[LAK on r2SCAN geometries] amorphous InGaZnO4 of low density (5.24 g/cm³), Ga atom (bonded to 4 O; 3.26 Å from the defect) at an O vacancy holding one H (charge +1; as H on metal; the missing O was bonded to 2 In and 1 Ga; nearest metals Ga at 1.8 Å, In at 2.3 Å, In at 2.4 Å, Ga at 3.3 Å and In at 3.4 Å) (remark: such values missed their lab check; a learned potential made the glass): quadrupole coupling C_Q of ⁷¹Ga = -20.4 MHz